Simulation summary

| compound | symmetry | system | method | remark | result |
|---|---|---|---|---|---|
| yttrium mononitride | - | (001) thin film, ~7 Å thick, outermost Y replaced by Sc | HSE03 | - | electron affinity 3.58 eV |
| ordered In0.5Ga0.5Se0.5Te0.5 | R3m | ultrathin sheet, layer number N = 1 | r²SCAN | doubtful: it includes the strain energy of another functional's geometry | formation energy -0.54 eV per atom |